Computed values

LAK run on ZnWO4 (zinc tungstate) in P2/c finished: isotropic shear modulus = 51.4 GPa, isotropic Young's modulus = 138 GPa, isotropic Poisson's ratio = 0.347, elastic constant C11 = 240 GPa, elastic constant C12 = 97.9 GPa, elastic constant C13 = 125 GPa
DFT-r2SCAN run on rock-salt lanthanum monosulfide in Fm-3m finished: elastic constant C33 = 201 GPa, elastic constant C44 = 23.8 GPa, elastic constant C66 = 23.8 GPa